First-principles data

GGA-PBEsol predicts that a (0 1 0) slab of ordered Cs0.5Rb0.5 (space group P21/m) (film 21.0 angstroms in thickness) (remark: doubtful: the k-mesh, or the interpolation on it, may be too coarse) has a density of states within about 0.2 eV of the Fermi level of 0.999 states/eV per atom.
PBE+D2 predicts that the (001) surface of MgMnGe (space group P4/nmm) (19.3 Å film) (remark: doubtful: it includes the strain energy of another functional's geometry) has a surface energy of 1.15 J/m².
HSE06@PBE predicts that a (10-10) slab of wurtzite CdTe (space group P63mc) (film 7.9 angstroms in thickness) has an ionization energy of 5.69 eV. In the lab, CdTe (F-43m) shows an ionisation energy of 5.8 eV.
GGA-PBEsol predicts that the neutral Zn_{Cu} defect in CuZn (space group R-3m) (supercell size: 32 atoms) has a density of states within about 0.4 eV of the Fermi level of 0.263 states/eV per atom.
HSE06@PBE predicts that a (0 0 1) slab of KNaSe (space group Pnma) (film 8.8 angstroms in thickness) has a calculated band gap of 2.57 eV.
r2SCAN meta-GGA predicts that Eu3Zn6As4P2 (space group C2/m) has a magnetic moment of 1.40 μB per atom.
DFT-LDA gives As2SSeBrCl (space group Pm) (remark: doubtful: it includes the strain energy of another functional's geometry) a formation energy of -0.49 eV per atom.
DFT-LDA predicts that a neutral Pt-on-Ni antisite (next to 2 Co, 2 Mn, 2 Ni and 6 Pt) in MnCoPt3Ni3 (space group P-4m2) (32-atom cell, from the pure elements) has a formation energy of 0.09 eV.
r2SCAN meta-GGA gives a neutral O vacancy in NiO (space group P42/mmc) (32-atom cell, O-rich) a formation energy of 3.98 eV.
HSE06 hybrid DFT gives an isolated sheet of Bi3Sb3Se4Te5 (remark: doubtful) an ionization energy of 5.34 eV.
GGA-PBEsol gives B1 NbC a lattice constant a of 4.448 Å, a density of 7.919 g/cm³, a mean distance to the nearest neighbour of 2.224 Å and a shortest distance between two atoms of 2.224 Å. As measured, it has a = 4.477 Å (rock salt) and a density of 7.8 g/cm³ (fcc, pyrolytic deposit).
vdW-DF-C09 predicts that the (010) surface of AgAl3 (space group R-3m) (8.7 Å film) has a density of states within about 0.2 eV of the Fermi level of 0.356 states/eV per atom.
LAK gives the Br_{Te} defect (3-fold site) in GeBi2Te4 (space group R-3m) (1-in-16 replacement) (remark: doubtful: it includes the strain energy of another functional's geometry) a substitution energy of -0.38 eV.
GGA-PBEsol predicts that a (0 1 0) slab of InGaAlP3 (space group Imm2) (film 8.0 angstroms in thickness) has an ionization energy of 5.40 eV.
GGA-PBE predicts that the neutral v_{Zr} defect in Zr2AlN (space group P63/mmc) (supercell size: 32 atoms) has a mean outward shift of the defect site's first shell of neighbours of 0.107 Å and a largest shift of a host atom of 0.121 Å.
optB88-vdW predicts that the neutral v_{Ni} defect (site 4 of 4) in Pt3Ni5Si8 (space group Cm) (32-atom cell, μi = μi(pure element)) (remark: doubtful: it includes the strain energy of another functional's geometry) has a formation energy of 1.27 eV.